Simulation summary

formula  case  method  remark  tensile surface stress along the 5.08 Å in-plane lattice vector (compression negative) [N/m]  surface stress τ transverse to the 5.08 Å unit-cell edge (τ > 0 tensile) [N/m]  abs. shear surface stress (along the 5.08 Å cell axis) [N/m]
substrate-free ZrO<sub>2</sub> film 6 cation layers thick, cut parallel to the (001) plane of the tetragonal P42/nmc crystal  top and bottom surfaces each with 2 HCl added per 26 Å², Miller indices of the 3.6 × 3.6 × 5.2 Å cell  r2SCAN+rVV10  not checked against measurements  -4.10  -4.09  0.29